Calculated properties

Formula & Symmetry & System & Functional & Result \\
\hline
MgMnCu$_4$In$_2$ & P4/mmm & - & DFT-r2SCAN & avg. Bader charge (Mg) 1.59 e; avg. Bader charge (Mn) 0.64 e; avg. Bader charge (Cu) -0.54 e; avg. Bader charge (In) -0.04 e \\
Zr$_3$Au$_4$Sn$_4$ & I$\bar{4}$2m & 119Sn Mössbauer resonance & DFT-r2SCAN & mean isomer shift δ with respect to CaSnO$_3$ or SnO$_2$ 1.70 mm/s \\
Cs$_2$KInBi$_2$ & Ibam & - & r2SCAN with spin–orbit coupling & spin splitting of the valence band 0.00 meV; α (VB spin splitting) 0.00 eV Å; spin-orbit-induced spin splitting in the conduction band 0.00 meV; k-linear conduction-band spin-splitting coefficient 0.00 eV Å \\
ordered Ta$_{0.5}$Nb$_{0.5}$Se$_2$ & P$\bar{6}$m2 & - & r2SCAN+rVV10 & linear pressure coefficient of E$_g$ -27.2 meV/GPa; theoretical bandgap volume deformation potential α$_V$ 0.91 eV; theoretical logarithmic volume derivative of the minimum direct bandgap 1.19 eV; d ln M/d ln V 0.95; bulk modulus −V(∂P/∂V) 33.4 GPa \\
Y$_8$AuGe$_5$ & I$\bar{4}$ & - & DFT-r2SCAN & occupation n_4p per Ge atom 3.3; occupied Ge 4p band center relative to the Fermi level -1.92 eV \\
Mg$_{14}$ZrMn & Amm2 & - & DFT-r2SCAN & avg. Bader charge (Mg) 0.49 e; avg. Bader charge (Zr) -3.70 e; avg. Bader charge (Mn) -3.01 e \\
Ag$_7$PbF$_{12}$ & Cm & - & DFT-r2SCAN & avg. Bader charge (Ag) 0.99 e; avg. Bader charge (Pb) 1.61 e; avg. Bader charge (F) -0.71 e \\
C14 Laves phase KNa$_2$ & - & - & DFT-r2SCAN & reflectivity for light of wavelength 450 nm 90 %; reflectivity for light of wavelength 550 nm 91 %; reflectivity for light of wavelength 633 nm 91 %; reflectivity for light of wavelength 650 nm 92 % \\